First-principles data

| crystal | case | functional | remark | result |
|---|---|---|---|---|
| TiN(111)/orthorhombic Hf0.5Zr0.5O2/TiN(111) stack with 5.6 additional O atoms per nm² | interstitial F (2.4 Å into the orthorhombic Hf0.5Zr0.5O2 from the electrode's outer plane that the polarization points towards; nearest its centre are F at 0.0 Å, Hf at 2.1 Å and Hf at 2.1 Å) in a stack | PBEsol on r²SCAN geometries | atoms' shifts narrowly missed their lab check; one small model of the interface; the oxide has a head-to-head domain wall | defect-induced initial-state Ti 2p core-level shift for one atom 3.2 Å from the defect center 0.08 eV; defect-induced initial-state Hf 4f core-level shift for one atom 3.3 Å from the defect center -0.19 eV; defect-induced initial-state Ti 2p core-level shift for one atom 3.4 Å from the defect center 0.09 eV |
| TiN(001)/amorphous SiO2/TiN(001) with an excess of 1.7 O atoms nm⁻² | O on N's site (in the electrode's outer plane; nearest its centre are O at 0.0 Å, Ti at 2.1 Å and Ti at 2.2 Å) in a stack | PBEsol on r²SCAN geometries | atoms' shifts narrowly missed their lab check; one small model of the interface | defect-induced initial-state Ti 2p core-level shift for one atom 2.1 Å from the defect center 0.10 eV; defect-induced Ti 2p BE shift without final-state effects (one atom 2.2 Å from the defect center, lower signed value of the 2 site types there) 0.01 eV; defect-induced Ti 2p XPS binding energy shift in the initial-state approximation for the one atom of the higher-valued of 2 types located 2.2 Å from the center of the defect 0.08 eV; defect-induced Ti 2p core-level binding energy shift (initial-state approximation, mean of 2 atoms at 2.3 Å from the defect centre) 0.06 eV; mean defect-induced chemical shift of the nitrogen 1s binding energy (initial state, 2 atoms, lower-valued of 2 environments at 2.9 Å from the defect centre) 0.00 eV; average initial-state N 1s BE shift due to the defect for the 3 atoms in the higher-valued of 2 groups 2.9 Å from its center 0.04 eV |